Calculated properties

1. La<sub>4</sub>Pt<sub>3</sub>Cu [Pmm2], platinum-site aluminum (site 3 of 3), 1 out of 12: PBEsol DOS within ~0.4 eV of E<sub>F</sub> 0.798 states/eV per atom
2. HgZn<sub>2</sub>S<sub>3</sub>, film, in (11-20) orientation,, around 8 Å in thickness, indices relative to the ordered structure's axes: TASK conduction band minimum below the vacuum level 3.5 eV
3. Co<sub>2</sub>Cu<sub>4</sub>Al [Cm]: EAM (force field) mean atomic volume 12 Å³ per atom
4. Sc2In2GaN5 [Immm], (010) surface, 4.6 Å film: PBEsol conduction band minimum below the vacuum level 3.4 eV
5. ZrPt<sub>2</sub>S<sub>2</sub>Se<sub>4</sub> [Cm]: rVV10 computed E<sub>g</sub> (direct) 0.622 eV
6. Ru<sub>2</sub>B<sub>3</sub> [P6<sub>3</sub>/mmc]: r2SCAN+rVV10 DOS within ~0.4 eV of E<sub>F</sub> 0.192 states/eV per atom
7. YNiSiN(100) surface [P4/nmm], 9.0 Å thick layer: mBEEF computed E<sub>g</sub> 0.0 eV
8. Mg4FeRh5 [P4/mmm]: MACE-MPA-0 (machine-learned potential) frequency of the lowest Γ-point optical mode (negative values denote imaginary frequencies) 64.76 1/cm
9. Sb<sub>2</sub>AsS<sub>2</sub> [C2/m], antimony-site nickel (3-fold site), 1 out of 12: r2SCAN+rVV10 computed ε(lowest unoccupied) − ε(highest occupied) 0.000 eV
10. 1T-hafnium(IV) selenide [P-3m1]: r2SCAN+D3(BJ) mean atomic volume 25 Å³ per atom
11. SnNb<sub>2</sub>MoS<sub>8</sub> [P3m1], neutral sulfur vacancy (site 1 of 8), 36-site supercell, all Δμ = 0 relative to the elemental phases: r2SCAN (remark: doubtful: it includes the strain energy of another functional's geometry) defect formation energy 2.3 eV
12. CrPt<sub>6</sub>Ga [P4/mmm], gallium-site lead, 1 out of 4: BEEF-vdW DOS within ~0.4 eV of E<sub>F</sub> 0.955 states/eV per atom, DOS spin polarization near E<sub>F</sub> 42.54 %, cell spin magnetic moment 11.1 Bohr magnetons, max. atomic spin moment m<sub>s</sub> 2.882 Bohr magnetons
13. Zr<sub>2</sub>N<sub>2</sub>O(100) surface [I4/mmm], 8.0 Å thick layer: HLE16 computed E<sub>g</sub> (direct) 2.557 eV
14. Au5Ag4Al [P4/mmm], (110) surface, 4.2 Å film: r2SCAN average nearest-neighbour interatomic distance 2.767 Å, separation of the film's two opposite outermost atomic planes 2.704 Å, separation of the closest pair of atoms 2.582 Å
15. FeCo<sub>2</sub>Ni<sub>2</sub> [R3m]: PBEsol S-wave velocity of the polycrystalline material 3.037 km s⁻¹, elastic Debye temperature θ<sub>D</sub> 462.1 K
16. HfAuAg, film, in (110) orientation,, with a thickness of about 8 Å: LDA work function Φ 4.5 eV
17. NbCoGe(100) surface [Pnma], 9.4 Å thick layer: HSE06 (remark: doubtful: it includes the strain energy of another functional's geometry) surface energy 2.9 J/m²
18. BaSrTe<sub>2</sub>(11-20) surface [R3m], 4.7 Å thick layer: PBEsol surface energy 0.5 J/m²
19. Sc4FeTe [C2/c]: MACE-MPA-0 (machine-learned potential) heat of formation -0.5 eV atom⁻¹
20. SnGeSb<sub>3</sub>O<sub>10</sub> [C2]: r2SCAN (remark: doubtful: the average over energy may be far from the value at the Fermi level itself, and can even change the other way) DOS within ~0.4 eV of E<sub>F</sub> 0.175 states/eV per atom
21. Sc<sub>2</sub>HfIr<sub>9</sub> [P4/mmm], neutral interstitial oxygen atom, 24-atom simulation cell: HSE06 DOS within ~0.4 eV of E<sub>F</sub> 0.542 states/eV per atom
22. Nb<sub>3</sub>Mo<sub>2</sub> [I4/mmm]: PBEsol DOS within ~0.4 eV of E<sub>F</sub> 0.785 states/eV per atom
23. Sc<sub>5</sub>RhIn<sub>4</sub>(101) surface [P4/mmm], 12.5 Å thick layer: LDA (remark: doubtful) net magnetization 0.0 μB per atom
24. Y<sub>2</sub>Co<sub>2</sub>Zn [Immm], cobalt-site platinum, 1 out of 12: r2SCAN a-axis length 4.201 Å, lattice parameter b 5.332 Å, c-axis length 8.280 Å, average distance from the dopant site to its nearest neighbor 2.555 Å, volumetric strain based on volume per atom 2.684 %
25. NbMoCoAl9 [P312], neutral Al vacancy (site 3 of 4), 36-atom cell, from the pure elements: vdW-DF-C09 (remark: doubtful: it includes the strain energy of another functional's geometry) defect formation energy 1.6 eV
26. Cs2RbAsF6 [Fm-3m]: r2SCAN mean atomic volume 21 Å³ per atom
27. Ni2AgIn2 [P3m1]: PET-OMat-S (machine-learned potential) elastic modulus C<sub>44</sub> 30.71 GPa, VRH Poisson's ratio 0.352, polycrystalline longitudinal sound velocity 3.975 km s⁻¹, S-wave velocity of the polycrystalline material 1.900 km s⁻¹, elastic Debye temperature θ<sub>D</sub> 244.9 K
28. ZrNbCAs [P-3m1]: HISS DOS within ~0.4 eV of E<sub>F</sub> 0.182 states/eV per atom
29. InSnBr3 [R-3], (10-10) surface, 4.5 Å film: HSE12s computed E<sub>g</sub> (direct) 3.566 eV
30. Y<sub>6</sub>ScAlN<sub>8</sub> [R-3m]: M08-SO computed largest gap near E<sub>F</sub> 3.578 eV, computed ε(lowest unoccupied) − ε(highest occupied) 3.578 eV
31. BaCF [C2/m], (010) surface, 10.8 Å film: PET-MAD-S 1.6 (machine-learned potential) surface energy 0.6 J/m²
32. BaGaAlTe<sub>4</sub>, film, in (100) orientation,, roughly 8 angstroms thick, using the ordered phase's crystallographic axes, outermost tellurium atoms replaced by selenium: HSE06 conduction band minimum below the vacuum level 3.1 eV